Simulation summary

Formula & System & Theory & Shortest Al–Ni bond [Å] & Length of the longest aluminum–nickel bond [Å] & Shortest Al-Al bond distance [Å] & Al-Al bond length (max) [Å] & Interatomic distance of the Al-Cl bond (substrate to adsorbate) [Å] \\
\hline
clean NiAl(110) & surface Al atom (bonded to 6 Ni and 2 Al, and to Cl of the adsorbate; 0.2 Å above the adsorbate-free surface's top heavy atom) beside intact adsorbed AlMe2Cl, coverage 1.08 per nm² & r²SCAN+rVV10 & 2.51 & 2.69 & 2.87 & 2.90 & 2.34 \\